First-principles data

1. wurtzite AlN [P63mc], Cr on Al's site: DD-RSH-CAM d_NN(Cr–N) at q = +1 1.85 angstrom, off-centre displacement of the Cr atom at charge +1 0.03 angstrom, d_NN(Cr–N) at q = 0 1.95 angstrom, off-centre displacement of the Cr atom at charge 0 0.07 angstrom, d_NN(Cr–N) at q = -1 2.04 angstrom, off-centre displacement of the Cr atom at charge -1 0.01 angstrom
2. P42/mnm SnO2 containing 5.7×10²⁰ Ta atoms/cm³ in place of 2.08% of the Sn atoms, periodically doped with neutral impurities, r2SCAN cell parameters from before doping, excluding SOC: LAK on r2SCAN geometries (remark: not checked against measurements) mean energy of the second-lowest Ta d level in the conduction band (above the valence band edge) 4.52 eV, bottom of the second-lowest Ta d level in the conduction band (above the valence band edge) 4.27 eV, top of the second-lowest Ta d level in the conduction band (above the valence band edge) 4.65 eV, filling of the second-lowest Ta d level in the conduction band 0.0 %, share on Ta of the second-lowest Ta d level in the conduction band 61 %
3. cyclo-C(O)CH2CH2CHCHCH2CH2CH adsorbed on Cu(111): RPBE//rev-vdW-DF2 (remark: the same calculation in rev-vdW-DF2 missed its lab check) formation energy referenced to gas-phase H2O, CH4 and H2 11.01 eV
4. hexagonal Ru [P63/mmc, hexagonal], self-supporting film (orientation (10-10), thickness 0.7 nm), 6 atomic layers thick, both surfaces Ru-terminated and cut 0.78 Å above the subsurface layer, top surface covered by an ordered F overlayer of 8.7 atoms nm⁻²: DFT-r2SCAN (remark: magnetic here, unlike the bulk, perhaps spuriously) relaxed d_1,2 (top layer = 1) 0.770 angstrom, relaxed d_2,3 (top layer = 1) 1.526 angstrom, relaxed d_3,4 (top layer = 1) 0.760 angstrom
5. Al/Sb co-substituted anatase TiO2 with 4 Al and 4 Sb on the Ti sublattice per 8 f.u., lowest-energy config. found, stress = 0, SG P2/c: r2SCAN+rVV10 (remark: not checked against measurements) oxygen character of the valence-band-edge states 0.98, oxygen character of the conduction-band-edge states 0.51, antimony character of the conduction-band-edge states 0.40, aluminum character of the conduction-band-edge states 0.09
6. gas-phase dissociative ionization e⁻ + Se(OMe) → Se + OCH3⁺ (rearranged) + 2 e⁻: PBE0-D3(BJ)//ωB97X-D3(BJ) (remark: not checked against measurements) 0 K thermochemical limit for the reaction 9.68 eV
7. fluorinated monoclinic ZrO2(-111) surface at a F coverage of 18.0 nm⁻², reaction Zr* + F* + HCl(g) → ZrCl* + HF(g) at a top Zr atom (originally bonded to already come out onto the surface, 6.4 Å from its site, and has 6 F), with surface reconstruction, 1.33 nm² surface cell: ωB97M-V//r2SCAN+rVV10 (remark: not checked against measurements; the surface has many rebuilt forms, and lower ones may exist; the surface is metastable, as it has a lower form) reaction energy of the ligand uptake step 0.23 eV
8. pristine Mo(110), reaction MoOF4 → MoOF3* + F* at a full inhibitor layer of acetylacetone (enol) (bound by Hacac → C5H7O2* + ½ H2; 3.3 per nm²), less one molecule per cell,, supercell area of 1.54 nm²: rev-vdW-DF2//r2SCAN+rVV10 (remark: not checked against measurements; its electronic state is in doubt) ΔE_r for forming the adsorbed products from the non-interacting reactants -2.66 eV
9. B2 RuAl, W_Ru: DFT-r2SCAN (remark: not checked against measurements) isotropic elastic dipole (positive for lattice expansion) 6.1 eV
10. α-cristobalite SiO2(101) with single silanols (one OH per surface Si) at 4.9 per nm², reaction O-Sn(NMe2)3* → O-SnH(NMe2)2* + MeN=CH2 (β-hydride elimination; following O-H* + Sn(NMe2)4 → O-Sn(NMe2)3* + HNMe2; the grafted Sn is bonded to one O of the surface), surface supercell of 1.63 nm²: transition-state theory on rev-vdW-DF2//r2SCAN+rVV10 (remark: not checked against measurements) log k (base 10, s⁻¹), 100 °C -13.0, log k (base 10, s⁻¹), 200 °C -7.5, log k (base 10, s⁻¹), 300 °C -3.9, log k (base 10, s⁻¹), 400 °C -1.3
11. bismuth-doped germanium (Fd-3m) with a substitutional dopant concentration of 3.4×10²⁰ cm⁻³ (0.781 at.%), periodic neutral impurities, r2SCAN lattice of the undoped host, spin-orbit coupling neglected, conduction band minimum taken at the L point: DFT-r2SCAN (remark: not checked against measurements; the sampled k-points may miss some valleys) ε_F − ε_c for the undoped host with a jellium background at matched electron concentration 0.291 eV
12. 3C-SiC, Ni_Si, total spin moment of 2 μB in the 0 charge state and 3 μB in the -1 charge state: DD-r2SCAN (remark: such values missed their lab check) relaxation energy in charge state 0, from the equilibrium geometry of charge state -1 0.26 eV, HR factor, q = 0, starting at the q = -1 geometry 3.7, effective phonon energy ħΩ in charge state 0, along the 0/-1 configuration coordinate 60 meV, relaxation energy in charge state -1, from the equilibrium geometry of charge state 0 0.28 eV, HR factor, q = -1, starting at the q = 0 geometry 3.7, effective phonon energy ħΩ in charge state -1, along the 0/-1 configuration coordinate 64 meV